First-principles data

When FeCo₃Pt intermetallic (P2₁/m) is calculated with PBEsol+DMFT, the calculated E_gap is 0.00 eV.